{"formula": "Pt7ZnGe2", "sg": "I4/mmm", "xc": "DFT (r2SCAN)", "field gradient Vzz (Zn) [×10²¹ V/m²]": -0.18, "field gradient's asymmetry (Zn)": 0.00, "quadrupole coupling size (Zn) [MHz]": 0.528, "highest NQR line (Zn) [MHz]": 0.158, "field gradient Vzz (Ge) [×10²¹ V/m²]": 0.71, "field gradient's asymmetry (Ge)": 0.00}
{"formula": "Ca2RuAl3", "sg": "P6_3/mmc", "xc": "DFT (r2SCAN)", "field gradient Vzz (Ca) [×10²¹ V/m²]": 2.75, "field gradient's asymmetry (Ca)": 0.00, "quadrupole coupling size (Ca) [MHz]": 2.71, "highest NQR line (Ca) [MHz]": 0.582, "field gradient Vzz (Ru) [×10²¹ V/m²]": -5.26, "field gradient's asymmetry (Ru)": 0.00}
{"formula": "ZrIr4Si2", "sg": "Pnma", "xc": "DFT (r2SCAN)", "field gradient Vzz (Zr) [×10²¹ V/m²]": 5.08, "field gradient's asymmetry (Zr)": 0.69, "quadrupole coupling size (Zr) [MHz]": 21.6, "highest NQR line (Zr) [MHz]": 6.02}
{"formula": "Ni3Zn2Ga", "sg": "P4/mmm", "xc": "DFT (r2SCAN)", "field gradient Vzz (Zn) [×10²¹ V/m²]": -0.99, "field gradient's asymmetry (Zn)": 0.00, "quadrupole coupling size (Zn) [MHz]": 2.91, "highest NQR line (Zn) [MHz]": 0.873, "field gradient Vzz (Ga) [×10²¹ V/m²]": -2.68, "field gradient's asymmetry (Ga)": 0.00}
{"formula": "Ta2NbFe8Ga", "sg": "P3m1", "xc": "DFT (r2SCAN)", "field gradient Vzz (Nb) [×10²¹ V/m²]": -0.49, "field gradient's asymmetry (Nb)": 0.00, "quadrupole coupling size (Nb) [MHz]": 3.80, "highest NQR line (Nb) [MHz]": 0.633, "field gradient Vzz (Ga) [×10²¹ V/m²]": -0.20, "field gradient's asymmetry (Ga)": 0.00}
{"formula": "K2LiInAs2", "sg": "Cmce", "xc": "r2SCAN+rVV10", "field gradient Vzz (Li) [×10²¹ V/m²]": -0.021, "field gradient's asymmetry (Li)": 0.47, "quadrupole coupling size (Li) [MHz]": 0.020, "highest NQR line (Li) [MHz]": 0.011, "field gradient Vzz (In) [×10²¹ V/m²]": -0.97, "field gradient's asymmetry (In)": 0.16}
{"formula": "Li2AgI3", "sg": "Cc", "xc": "r2SCAN+rVV10", "field gradient Vzz (Ag) [×10²¹ V/m²]": 0.31, "field gradient's asymmetry (Ag)": 0.22}
{"formula": "BaPbCdBr6", "sg": "P-31c", "xc": "r2SCAN+rVV10", "field gradient Vzz (Ba) [×10²¹ V/m²]": 1.04, "field gradient's asymmetry (Ba)": 0.00, "quadrupole coupling size (Ba) [MHz]": 5.91, "highest NQR line (Ba) [MHz]": 2.95, "field gradient Vzz (Pb) [×10²¹ V/m²]": 3.54, "field gradient's asymmetry (Pb)": 0.00}
{"formula": "Nb2FeSi2", "sg": "Immm", "xc": "DFT (r2SCAN)", "field gradient Vzz (Nb) [×10²¹ V/m²]": 4.42, "field gradient's asymmetry (Nb)": 0.66, "quadrupole coupling size (Nb) [MHz]": 34.2, "highest NQR line (Nb) [MHz]": 5.50, "field gradient Vzz (Fe) [×10²¹ V/m²]": -5.56, "field gradient's asymmetry (Fe)": 0.11}
{"formula": "Ba2LaRuO6", "sg": "R-3", "xc": "DFT (r2SCAN)", "field gradient Vzz (Ba) [×10²¹ V/m²]": 2.85, "field gradient's asymmetry (Ba)": 0.05, "quadrupole coupling size (Ba) [MHz]": 16.3, "highest NQR line (Ba) [MHz]": 8.15, "field gradient Vzz (La) [×10²¹ V/m²]": 3.68, "field gradient's asymmetry (La)": 0.01}
{"formula": "Y5Ru4In", "sg": "P4/mmm", "xc": "DFT (r2SCAN)", "field gradient Vzz (In) [×10²¹ V/m²]": -4.91, "field gradient's asymmetry (In)": 0.00, "quadrupole coupling size (In) [MHz]": 91.6, "highest NQR line (In) [MHz]": 15.3}
{"formula": "Pd4CuBi", "sg": "C2/m", "xc": "DFT (r2SCAN)", "field gradient Vzz (Cu) [×10²¹ V/m²]": 3.60, "field gradient's asymmetry (Cu)": 0.05, "quadrupole coupling size (Cu) [MHz]": 19.2, "highest NQR line (Cu) [MHz]": 9.59, "field gradient Vzz (Bi) [×10²¹ V/m²]": 13.5, "field gradient's asymmetry (Bi)": 0.87}